Computed values

UYNaS$_{4}$ [Imma] / r2SCAN+rVV10 / EFG tensor eigenvalue V$_{zz}$ for Na: -0.187 ×10²¹ V/m² / EFG asymmetry parameter η at the Na site: 0.12 / magnitude of the Na quadrupole coupling constant: 0.469 MHz / position of the highest-frequency peak in the sodium NQR spectrum: 0.235 MHz / EFG tensor eigenvalue V$_{zz}$ for Y: -2.95 ×10²¹ V/m² / EFG asymmetry parameter η at the Y site: 0.55
La8RuRhIr2 [P2/m] / r2SCAN meta-GGA / enthalpy of formation: -0.56 eV per atom
Zr3RhGa3 [Cmcm] / r2SCAN meta-GGA / 4d-projected local density of states at the Fermi level per eV per zirconium atom: 1.20 / 4d-projected local density of states at the Fermi level per eV per rhodium atom: 0.65 / 4s-projected local density of states at the Fermi level per eV per gallium atom: 0.032 / 4p-projected local density of states at the Fermi level per eV per gallium atom: 0.23
Ga$_{2}$Sc$_{5}$Ge$_{2}$ [Cmce] / r2SCAN meta-GGA / reflectance at a wavelength of 450 nm: 42 % / reflectance at a wavelength of 550 nm: 43 % / reflectance at a wavelength of 633 nm: 50 % / reflectance at a wavelength of 650 nm: 50 %
Ag$_{6}$LaSr$_{5}$ [Immm] / r2SCAN meta-GGA / absorption cross section per unit volume of a small sphere in water from 400 to 700 nm: 32 μm²/μm³ / absorption cross section per unit volume of a small sphere in water from 700 to 1350 nm: 13 μm²/μm³
Bi$_{5}$YLa$_{3}$ [P6$_{3}$/mcm] / r2SCAN+rVV10 / average Bader volume of La: 24.4 Å³ / average Bader volume of Y: 16.8 Å³ / average Bader volume of Bi: 38.4 Å³
Zn(HSeO3)2·4H2O [C2/c] / r2SCAN+rVV10 / cell volume per atom: 10.3 Å^3/atom
InTl$_{2}$Na$_{3}$O$_{6}$ [C2/m] / r2SCAN meta-GGA / average electron effective mass: 0.29 m0